First-principles data

At the r2SCAN+rVV10 level, melt-quenched amorphous Ge20Si12As5Se63 (remark: a learned potential made the glass) shows a ρ of 3.94 g/cc. At the r2SCAN meta-GGA level, a-Ni61Si23Mg16 (remark: a learned potential made the glass) shows a ρ of 6.395 g/cc, an average CN of 12.127, a mean bond length of 2.562 angstrom and an energy of formation ΔEf of -0.338 eV atom⁻¹. According to r2SCAN meta-GGA, a-Zr51Si28Ti16P5 (remark: a learned potential made the glass) has a ρ of 5.55 g/cc. At the r2SCAN meta-GGA level, amorphous Fe48Co40P12 (remark: a learned potential made the glass) shows a ρ of 7.775 g/cc, an average CN of 12.45, a mean bond length of 2.541 angstrom and an energy of formation ΔEf of -0.052 eV atom⁻¹. At the r2SCAN+rVV10 level, melt-quenched amorphous 57ZrO2-21.8HfO2-17.6BaO-3.6Sc2O3 (mol%) (remark: a learned potential made the glass) shows a ρ of 6.04 g/cc. According to r2SCAN meta-GGA, a-Fe80B13Si7 (remark: a learned potential made the glass) has a ρ of 7.22 g/cc. According to r2SCAN meta-GGA, a-Fe59Co21P20 (remark: a learned potential made the glass) has a ρ of 7.355 g/cc, an average CN of 12.185, a mean bond length of 2.547 angstrom and an energy of formation ΔEf of -0.121 eV atom⁻¹. According to r2SCAN meta-GGA, a-Fe60Co29Nb11 (remark: a learned potential made the glass) has a ρ of 8.166 g/cc, an average CN of 12.69, a mean bond length of 2.613 angstrom and an energy of formation ΔEf of 0.096 eV atom⁻¹. According to r2SCAN+rVV10, melt-quenched amorphous 68.4SiO2-23Al2O3-8.6B2O3 (mol%) (remark: a learned potential made the glass) has a ρ of 2.36 g/cc. According to r2SCAN+rVV10, melt-quenched amorphous 47.1In2O3-44.1GeO2-8.8SnO2 (mol%) (remark: a learned potential made the glass) has a ρ of 6.16 g/cc. At the r2SCAN+rVV10 level, melt-quenched amorphous 10.9Nb2O5-13.7TiO2-3.4Ta2O5-72TeO2 (mol%) (remark: a learned potential made the glass) shows a ρ of 5.310 g/cc, an elastic modulus of 57.529 GPa, a mean number of nearest neighbours around a cation of 4.613, a mean bond length of 1.954 angstrom and an energy of formation ΔEf of -1.856 eV atom⁻¹. According to r2SCAN+rVV10, melt-quenched amorphous 29.9La2O3-46.8HfO2-23.4SiO2 (mol%) (remark: a learned potential made the glass) has a ρ of 6.72 g/cc. At the r2SCAN+rVV10 level, melt-quenched amorphous Sb12Ge11Se77 (remark: a learned potential made the glass) shows a ρ of 4.521 g/cc, an elastic modulus of 14.166 GPa, an average CN of 2.370, a mean bond length of 2.456 angstrom and an energy of formation ΔEf of -0.084 eV atom⁻¹. At the r2SCAN+rVV10 level, amorphous Zn59Sn24In17 oxide (remark: a learned potential made the glass) shows a ρ of 6.214 g/cc, an elastic modulus of 113.147 GPa, a mean number of nearest neighbours around a cation of 4.922, a mean bond length of 2.048 angstrom and an energy of formation ΔEf of -1.656 eV atom⁻¹. According to r2SCAN+rVV10, amorphous Ge24As15S32Te29 (remark: a learned potential made the glass) has a ρ of 4.23 g/cc. At the r2SCAN+rVV10 level, melt-quenched amorphous 56HfO2-29.7SiO2-14.3La2O3 (mol%) (remark: a learned potential made the glass) shows a ρ of 6.835 g/cc, an elastic modulus of 104.045 GPa, a mean number of nearest neighbours around a cation of 5.904, a mean bond length of 2.141 angstrom and an energy of formation ΔEf of -3.558 eV atom⁻¹.